First-principles data

| formula | symmetry | system | method | remark | EA [eV] |
|---|---|---|---|---|---|
| Cs2TeCl4I2(101) surface | I4/mmm, tetragonal | 18.8 Å film | r2SCAN+D3(BJ)-ATM | - | 3.84 |
| ScIn2N3(11-20) surface | P3m1, trigonal | 5.2 Å film | TASK | - | 2.81 |
| Sc2Te3 | R-3c | (0001) surface, 9.9 Å film | HISS+SOC | - | 4.57 |
| CaLaAgTe3 | P21/m | (010) surface, 8.7 Å film | hybrid DFT (HSE06) | - | 3.50 |
| Zn2SeTe(010) surface | Cm, monoclinic | 6.2 Å film | HISS | - | 3.33 |
| Ga2Al3PAs4(11-20) surface | R3m, rhombohedral | 8.0 Å film | DFT (r2SCAN) | - | 4.08 |
| zircon-type ytterbium vanadate(100) surface | - | 7.0 Å film | DFT (r2SCAN) | doubtful | 7.03 |
| Lu2CAt2 | P-3m1, trigonal | atomically thin sheet, 2 layers | HSE06+D3 | - | 3.96 |